Computed values

| formula | space group | system | functional | lowest optical-branch frequency at the BZ center (negative for an imaginary mode) [1/cm] |
|---|---|---|---|---|
| ordered In0.5Ga0.5I3 | C2, monoclinic | same cell size and shape as InGaAt6 | HSE06+D3(BJ) | 43.04 |
| TaNbTi | Imma | on the lattice of TaNbMn | DFT-r2SCAN | 86.88 |
| CTa2Zr | Cmmm, orthorhombic | - | vdW-DF-cx | 109.9 |
| FeO3Ti | Amm2, orthorhombic | - | DFT-HSE06 | 32.69 |